Computed values

According to r²SCAN, defect complex of an oxygen vacancy and an added hydrogen atom near the a-ZrO$_{2}$/a-Al$_{2}$O$_{3}$ heterointerface (5.4 Å into the amorphous ZrO2 from interface 1) (remark: one site in one model; a lower structure may be missing; the passivant doesn't stay bonded at the defect; includes a wider rearrangement of the stack; not checked against measurements) has an E$_{b}$ (positive if bound) vs. interstitial H 5.8 Å into amorphous ZrO$_{2}$, E$_{F}$ at the valence band maximum of amorphous ZrO$_{2}$ of -0.46 eV and an energy to release H to an interstitial site 5.8 Å into amorphous ZrO$_{2}$, Fermi level at mid-gap of amorphous ZrO$_{2}$ of -0.46 eV.